1. indium gallium zinc oxide in R3m, #160, F_{O} center, ordered model, (1 Ga + 3 Zn)-coordinated O site, charge +1, no free-carrier scattering, 1e20 defects/cm³: PBEsol (partly with r²SCAN force constants) + T-matrix and Boltzmann transport (remark: the same calculation in r2SCAN missed its lab check on dopants that give free carriers; the defect's scattering is probably a little low; the real, disordered material conducts heat much less well) mean phonon-defect scattering rate from the force-constant change alone (0.5 THz) 0.0097 ns⁻¹, mean phonon-defect scattering rate from the force-constant change alone (1 THz) 0.29 ns⁻¹
2. alpha-gallium nitride, V_{Ga}–S_{N} pair, charge -1, spin 1/2, about C1 symmetry, nucleus: N with 4 Ga at 1.95 to 1.96 Å, 2.97 Å from the atom with the most spin: HSE06 principal ¹⁴N hyperfine value (smallest in size) 3.41 MHz, principal ¹⁴N hyperfine value (middle in size) 3.42 MHz, principal ¹⁴N hyperfine value (largest in size) 9.64 MHz, core-polarization part of the isotropic ¹⁴N hyperfine coupling -1.94 MHz
3. cubic cadmium telluride, H_{i}–As_{Te} pair, charge 0, atom: Cd with 1 As at 2.62 Å and 3 Te at 2.86 to 2.87 Å, 2.6 Å from the defect: PBEsol ΔSCF on r²SCAN geometries (remark: such values missed their lab check, which had only other elements) core-level Cd 3d binding-energy shift (relative to the perfect crystal) -0.16 eV
4. amorphous ternary oxide containing indium and zinc in a mole ratio of 5 to 1, O atom (bonded to 3 In and 1 Zn at 2.15 to 2.20 Å), defect-free, quenched sample 4: LAK on r²SCAN geometries (remark: such values missed their lab check; a learned potential made the glass) quadrupole coupling C_Q of ¹⁷O 2.58 MHz